First-principles data

We ran RPBE//rev-vdW-DF2 on Ti(N(CH3)2)2 adsorbed on Si/Ti-terminated C54-TiSi2(131) (axes a < b < c) (remark: the same calculation in rev-vdW-DF2 missed its lab check) and found that its E_f (vs. Ti(s), CH₄(g), NH₃(g), H₂(g)) is 2.15 eV.

When a Zn atom (bonded to 4 O at 1.90 to 2.00 Å) in amorphous mixed oxide of indium, gallium and zinc in the atomic proportions 3:1:2 (defect-free quenched configuration #1) is calculated with LAK on r2SCAN geometries (remark: such values missed their lab check; a learned potential made the glass), the ⁶⁷Zn quadrupole coupling C_Q (eQV_zz/h) is -20.4 MHz.

We ran r2SCAN+rVV10 on polar orthorhombic (Pca21) Hf₀.₅Zr₀.₅O₂ with Ge on 6.25% of the cation sites ((001)-oriented film, ε = +2% (biaxial), one Hf₁₅Zr₁₅Ge₂O₆₄ special quasirandom structure, monodomain, x1 along the long cell axis, x3 along P referenced to fluorite) (remark: not checked against measurements) and found that its piezoelectric constant e33 is -2.45 C/m², its piezoelectric constant e31 is -3.54 C/m², its piezoelectric constant e32 is -1.90 C/m², its piezoelectric constant e15 is -0.70 C/m² and its piezoelectric constant e24 is 0.61 C/m².

When lone Sn atom on a substrate-free pristine GaSe single layer is calculated with rev-vdW-DF2 on r2SCAN+rVV10 geometries (remark: the same calculation in r2SCAN+rVV10 missed its lab check), the E_bind at the most favourable binding site, free-atom reference, positive when bound is 0.88 eV.

We ran HISS on a C dangling bond (three Si back bonds) near the interface of SiO₂ with the polar faces of 4H-SiC (0.8 Å into the 4H-SiC from interface 2, the C face, (000-1), of 4H-SiC against SiO2, total charge 0, reaction: C• + HF → C-F + H) (remark: one path at one site in one model; not checked against measurements) and found that its IS energy referenced to the separated reactants, neutral dangling bond and gas-phase HF is 0.18 eV, its energy of the transition state with respect to the neutral dangling bond plus free HF is 3.30 eV, its relative energy of the final state (zero: separated neutral dangling bond and HF gas molecule) is 2.21 eV and its reaction energy from isolated reactants to isolated products is 2.15 eV.

When Sb substituting for Si at the (110) twin boundary in MnP-type NiSi (substituting for Si 3.3 Å from the boundary plane, one solute atom per 0.68 nm²) is calculated with r2SCAN meta-GGA (remark: not checked against measurements), the segregation energy relative to a substitutional site in bulk NiSi (negative = favorable segregation) is 0.08 eV.

We ran rev-vdW-DF2 on the elementary step CH₂CHCH* → C₂H₂* + CH₂* on Ni-terminated δ-phase Ni₂Si(100) (b < a < c setting) (remark: this method missed its lab check; the surface itself rearranges) and found that its activation energy from the adsorbed reactant is 1.18 eV.

When the etch step (*Si)SiBr3 → *SiBr + SiBr2(g) (SiBr2 leaving; once the site has reacted with 2 HBr) on (2×1) Si(100) with Br on every dimer atom, one each (1.18 nm^2 surface supercell) is calculated with r2SCAN+rVV10 (remark: includes the strain of a crowded layer), the interatomic Si-Br distance in the activated complex (bond made by the reaction) is 2.68 Å, the interatomic Si-Br distance in the activated complex (bond cleaved by the reaction) is 2.40 Å, the Si-Si interatomic distance at the saddle point, a bond the reaction breaks is 2.90 Å and the minimum possible magnitude of the TS imaginary frequency is 113 1/cm.